DFT results

Within transition-state theory on rev-vdW-DF2//r2SCAN+rVV10 (no better than guessing on published processes), the initial uptake of bis(cyclopentadienyl)dimethylhafnium after the inhibitor bis(dimethylamino)dimethylsilane (100 Pa; a layer with a one-molecule gap in each cell wherever it stays) on bare tungsten(110) versus amorphous SiO2, OH coverage 4.1 nm⁻² (P_prec = 10 Pa) (remark: this method missed its lab check on sticking probabilities; first steps on ideal surfaces, not a film's selectivity; one patch of a glass that a learned potential made; the limits are for a further step that takes 1 s or no time; the slab has a lower form; this approach missed its lab check on selectivity; uptake on SiO2 is rough; uptake on W(110) is rough) is found to have a lower limit of log10 of the uptake rate on W(110) over that on SiO2 (250 °C) of -1.6 and a upper limit of log10 of the uptake rate on W(110) over that on SiO2 (250 °C) of 7.0.